First-principles data

Compound; Symmetry; Case; Theory; Remark; Result
bare 4H-SiC(11-20); -; "surface Si atom (bonded to 3 C, and to C of the adsorbate; 0.1 Å above the adsorbate-free surface's top heavy atom) beside reacted SiMe3(NMe2) (split into C4H12NSi (on C and Si) and CH3 (on Si)), adsorbed at an areal density of 0.93/nm²"; r²SCAN+rVV10; other products may be lower; "shortest bond length Si-C 1.83 Å; longest bond length Si-C 1.93 Å; bond length Si-C (to the adsorbate) 1.88 Å"
third intermediate in the aqueous cleavage of the Ge-O bond of Ge(OH)F2-OSiH3 (a cluster model of SiGe's oxide) by HF with H3O⁺; -; "3 further explicit waters, etchant at 1 mol/L, its parts already together, associative path; at this point: adduct"; B3LYP-D4/C-PCM; -; Ge-O distance (bond to the leaving group) 1.988 Å
amorphous In-Zn oxide (In:Zn = 5:1); -; "O atom (bonded to 4 In; 2.50 Å from the defect) at an O vacancy (charge +2; the missing O was bonded to 4 In; nearest metals In at 2.0 Å, In at 2.5 Å, In at 2.9 Å, In at 3.0 Å and Zn at 3.2 Å)"; HSE06 on r²SCAN geometries; "such values missed their lab check; a learned potential made the glass; includes a lasting rearrangement of the glass"; quadrupole coupling C_Q of ¹⁷O 1.72 MHz
TiO2(001) (anatase, initially bare) after HBr adsorption to a surface coverage of 7.0 per square nanometer; -; removal of one surface atom as H2O(g), 1.28 nm² surface cell; rev-vdW-DF2//r²SCAN+rVV10; "not checked against measurements; a rebuilt layer, which a real surface needn't reach; an upper bound; the starting surface has a lower form"; removal energy (at the easiest site found, with any ligands taken from the surface) 1.00 eV
elemental rhodium (Rh); Fm-3m; cleavage along a (111) plane doped with Os at Rh sites, Os areal density 4.0 nm⁻², i.e. 1 per 4 in-plane primitive cells, uncharged cell, interlayer spacing 2.19 Å at the cut; PBEsol on rescaled r²SCAN geometries; "not checked against measurements; may be of another magnetic state"; relaxed work of separation (both faces together) 5.15 J/m²
isolated Fe adatom on W(100); -; -; transition-state theory on r²SCAN+rVV10; "this method missed its lab check on barriers; the slab's magnetism may be an artefact"; "rate per path of hopping in the easiest direction (25 °C) 4.2e-08 s⁻¹; rate per path of hopping in the easiest direction (100 °C) 0.00045 s⁻¹; rate per path of hopping in the easiest direction (250 °C) 18 s⁻¹; rate per path of hopping in the easiest direction (400 °C) 6200 s⁻¹"
fluorinated monoclinic HfO2(001), with 7.6 bridging F per nm²; -; "N atom (bonded to 2 C and Hf, and to Hf of the surface; one of 2 alike) of intact adsorbed HfCp(NMe2)3, coverage 0.95 per nm²"; HSE06 ΔSCF on r²SCAN+rVV10 geometries; "its lab check passed, but had no case like this; one of several forms of this termination; the surface is metastable, as it has a lower form"; core-level N 1s binding energy (from the vacuum level of the adsorbate-free surface, calibrated to one measured line) 403.55 eV
amorphous oxide with a metal composition of In:Ga:Zn = 1:4:1; -; O atom (bonded to 2 Ga and 1 Zn at 1.83 to 1.93 Å), quenched structure 6, no defects; LAK on r²SCAN geometries; "such values missed their lab check; a learned potential made the glass"; quadrupole coupling C_Q of ¹⁷O 5.44 MHz